DFT results

Calculations on the elementary step SiH₂F₂* → SiHF₂* + H* at the Co/Si-terminated (100) surface of CoSi with rev-vdW-DF2 (remark: it probably has a faster way to split) yield a transition-state Si–H bond length for the bond being broken of 2.22 Å, a transition-state imaginary-mode wavenumber with immobile slab atoms, sign dropped of 300 cm-1, a Bader charge on the adsorbate in the transition state (net) of -0.26 e and a ZPE difference between transition state and initial state of -0.11 eV.

With RPA on r²SCAN's orbitals, we obtain for an Li atom dissolved interstitially in amorphous WO₃ (charge q = +1, average of all cells) (remark: not checked against measurements; a learned potential made the glass; from 1 of 2 cells) a change in the 10 Å migration barrier from the lowest site, relative to r2SCAN of -0.04 eV.

With r²SCAN+rVV10, we obtain for O-deficient monoclinic ZrO₂ (P21/c) with 3.12% of O sites vacant and uncompensated (Zr₃₂O₆₂ cell, energetically most favorable orientation of this phase when held to the polar phase's (001) plane at -2% equibiaxial strain) a mean Born effective charge on Zr atoms of 5.22 e and a mean Born effective charge on O atoms of -2.70 e.

Calculations on gaseous Zn(dmae)2 (name: bis(2-dimethylaminoethoxo)zinc) with ωB97X-D3(BJ) yield a centre-to-ligand Zn–O distance of 1.883 Å, a centre-to-ligand Zn–N distance of 2.158 Å, a N-Zn-N bond angle of 123 degrees, a min ∠N-Zn-O of 87 degrees, a largest N–Zn–O bond angle of 106 degrees and an O-Zn-O bond angle of 152 degrees.

Calculations on gaseous MoBr(CO) (name: bromo(carbonyl)molybdenum) with ωB97M-V//ωB97X-D3(BJ) yield a Mo 4d contribution to the orbital occupied by the extra electron at the optimized anion geometry of 46 %, a C 2p contribution to the orbital occupied by the extra electron at the optimized anion geometry of 29 %, an O 2p contribution to the orbital occupied by the extra electron at the optimized anion geometry of 19 % and a root-mean-square (RMS) radius of the orbital occupied by the extra electron in the geometry-optimized anion of 1.7 Å.

With r²SCAN with semicore states, we obtain for an O atom (bonded to 3 Ga at 1.85 to 1.92 Å) in a-In-Ga-O (cation ratio In:Ga = 1:5) (quenched structure 1, no defects) (remark: such values missed their lab check; a learned potential made the glass) a nuclear quadrupole coupling constant C_Q of ¹⁷O of 4.65 MHz.

With LAK on r²SCAN geometries, we obtain for a Ga atom (bonded to 4 O; 3.15 Å from the defect) at interstitial H (charge +1; as a hydroxyl; nearest metals Zn at 2.5 Å, Zn at 2.5 Å, In at 2.6 Å, Zn at 2.7 Å and Ga at 3.1 Å) in amorphous form of InGaZnO₄ (remark: such values missed their lab check; a learned potential made the glass; includes a lasting rearrangement of the glass) a ⁷¹Ga quadrupolar coupling constant C_Q of 18.2 MHz.

Calculations on the aqueous reaction HCl + Sn(OH)2(CH3)(OSn(OH)3) → Sn(OH)3(CH3) + SnCl(OH)3 (undissociated molecules at 1 mol/L in pure water, no explicit solvent) with DLPNO-CCSD(T)/CBS//B3LYP-D4 plus ωB97M-V/SMD solvation (remark: checked against only a few measurements) yield a Gibbs free energy of reaction at 25 °C of -54.7 kJ/mol.